DFT results

Q: What does HSE06 hybrid DFT give for Sb on N's site in wurtzite AlN in P63mc (charge +2, spin 1, about Cs symmetry, nucleus: N with 4 Al at 1.85 to 1.92 Å, 3.15 Å from the atom with the most spin, mean of 2 alike)?
A: The ¹⁴N isotropic hyperfine coupling constant is 6.30 MHz, the ¹⁴N anisotropic hyperfine constant b (A∥ = a + 2b) is 2.60 MHz, the ¹⁴N nuclear quadrupole coupling constant is -0.37 MHz, the electric field gradient asymmetry parameter is 0.69, the spin-up minus spin-down electron count in the atom's Voronoi cell is 0.097 electrons and the atomic s spin population ρ_s (PAW sphere) is 0.005 electrons.

Task: estimate the DD-PBE0 on HSE06 geometries result for a gold interstitial (Au_{i}) in GaN (gallium nitride) (charge +2, spin 1/2, about Cs symmetry, nucleus: N with 4 Ga at 1.92 to 1.95 Å, 2.91 Å from the atom with the most spin, mean of 2 alike).
Answer: ¹⁴N isotropic hyperfine coupling constant 3.60 MHz, ¹⁴N anisotropic hyperfine constant b (A∥ = a + 2b) 1.88 MHz and spin-up minus spin-down electron count in the atom's Voronoi cell 0.032 electrons

Q: What does PBEsol on HSE06 geometries give for Si on B's site next to interstitial H in BN in F-43m (charge +1, spin 1/2, about C3v symmetry, nucleus: N with 3 B at 1.57 Å and 1 Si at 1.70 Å, 3.32 Å from the atom with the most spin) (remark: this charge is never the stable one)?
A: The ¹⁴N isotropic hyperfine coupling constant is 6.17 MHz, the ¹⁴N anisotropic hyperfine constant b (A∥ = a + 2b) is 0.40 MHz, the ¹⁴N nuclear quadrupole coupling constant is -0.65 MHz and the spin-up minus spin-down electron count in the atom's Voronoi cell is 0.006 electrons.